DFT results

NaCl-type caesium fluoride
functional: DFT-PBEsol
bulk modulus B_0: 26 GPa
experiment: bulk modulus = 23.89 GPa (NaCl structure, 298 K, from single-crystal elastic constants)

zinc-blende ZnSe, biaxial ε_∥ = +3%, (110) plane
functional: Stillinger-Weber (force field)
strain energy: 13.70 meV per atom
average in-plane normal stress (+ tensile, − compressive): 3.267 GPa

NiAs-type CuSn
functional: DFT-PBEsol
ΔE_f: -0.07 eV atom⁻¹

Al2InAs3 [I-4m2, tetragonal]
functional: LAK
calculated bandgap energy: 1.76 eV